Simulation summary

When (ethylcyclopentadienyl)(pyrrolyl)ruthenium adsorbed on amorphous SiO2 with 4.1 OH per nm² (1.45 nm² cell) is calculated with rev-vdW-DF2//r2SCAN+rVV10 (remark: not checked against measurements; one patch of a glass that a learned potential made; the slab has a lower form), the molecular adsorption energy (negative if bound) is -1.44 eV. When ZrCl4 adsorbed on a full inhibitor layer of aniline (bound by aniline → C6H6N* + ½ H2; 2.0 per nm²), less one molecule per cell, on clean W(110) surface (simulation cell cross-section 1.48 nm²) is calculated with optB88-vdW//r2SCAN+rVV10 (remark: not checked against measurements), the molecular adsorption energy (negative if bound) is -3.45 eV. We ran optB88-vdW//r2SCAN+rVV10 on (cyclopentadienyl)tris(dimethylamido)hafnium adsorbed on a full inhibitor layer of trichloro(propyl)silane (bound by Si(nPr)Cl3 + H* → SiC3H7Cl2* + HCl; 2.6 per nm²) on a-Si3N4 surface bearing 4.3 NH2 groups and 4.3 NH groups per nm² (simulation cell cross-section 1.16 nm²) (remark: not checked against measurements; one patch of a glass that a learned potential made; the slab has a lower form) and found that its molecular adsorption energy (negative if bound) is -1.08 eV. When MoCl5 adsorbed on a full inhibitor layer of butanoic acid (bound by nPrCOOH + OH* → C4H7O2* + H2O; 4.5 per nm²) on amorphous Al2O3 with 7.2 OH per nm² (1.11 nm² cell) is calculated with r2SCAN+rVV10 (remark: not checked against measurements; one patch of a glass that a learned potential made; the slab has a lower form), the molecular adsorption energy (negative if bound) is -0.57 eV. We ran rev-vdW-DF2//r2SCAN+rVV10 on H2 adsorbed on a full inhibitor layer of trimethoxy(propyl)silane (bound by Si(nPr)(OMe)3 + H* → SiC5H13O2* + CH4O; 2.5 per nm²) on amorphous HfO2 with 6.7 OH per nm² (1.19 nm² cell) (remark: r2SCAN+rVV10 missed its lab check on layers' densities and losses; one patch of a glass that a learned potential made; the reference surface relaxed to a lower form) and found that its molecular adsorption energy (negative if bound) is -0.05 eV. When HfCl4 adsorbed on bare Ru(0001) (1.01 nm² cell) is calculated with r2SCAN+rVV10, the molecular adsorption energy (negative if bound) is -2.91 eV. When MoF6 adsorbed on a full inhibitor layer of acetylacetone (enol) (bound by Hacac → C5H7O2* + ½ H2; 3.4 per nm²) on bare (100) face of TiN (simulation cell cross-section 1.78 nm²) is calculated with optB88-vdW//r2SCAN+rVV10 (remark: not checked against measurements; its electronic state is in doubt; the adsorbed precursor is ionized, so this holds only at about one per cell), the molecular adsorption energy (negative if bound) is -1.97 eV.